Task: estimate the PBEsol result for Ba1 O3 Ta1 (space group Pm$\bar{3}$m) (plane: (0 0 1), along: 1 1 0).
Answer: ideal shear strength 27.4 GPa and shear strain at the peak stress 35 %

Q: What does PBEsol give for NiAl2O4 (space group P4122) (plane: (0 0 1), along: 1 0 0)?
A: The ideal shear strength is 26.4 GPa and the shear strain at the peak stress is 26 %.

Q: What does r2SCAN give for tantalum monoxide (TaO) (space group Pm$\bar{3}$m) (plane: (0 0 1), along: 1 1 0)?
A: The ideal shear strength is 28.1 GPa and the shear strain at the peak stress is 35 %.